formula	system	functional	remark	F dissociation energy to interstitial F 7.0 Å into a-InGaZnO4, EF at mid-gap of a-InGaZnO4 [eV]	EB, positive when bound, relative to interstitial F 7.0 Å deep in amorphous InGaZnO4, EF = E_CBM of amorphous InGaZnO4 [eV]
Al_Ga+F near the a-SiO2/a-InGaZnO4 interface (model 2)	2.3 Å into the amorphous InGaZnO4 from interface 1	r2SCAN meta-GGA	one site in one model; the passivant doesn't stay bonded at the defect; not checked against measurements	0.50	0.50